Calculated properties

Compound & Symmetry & Functional & Result \\
\hline
MoCr$_4$Zn & F$\bar{4}$3m & r2SCAN+rVV10 & atomic volume 12.5 A^3/atom \\
La$_4$Bi$_3$Te & P2/c & HISS & density of states N(E) averaged over approximately E$_F$ ± 0.4 eV 0.263 states/eV per atom \\